crystal, symmetry, system, theory, remark, E_form [eV]
HfTa2Nb2C5, No. 12, "neutral hafnium on the tantalum site, vs. pure elements, 30 atoms/cell", r2SCAN+SOC, doubtful: it includes the strain energy of another functional's geometry, -0.87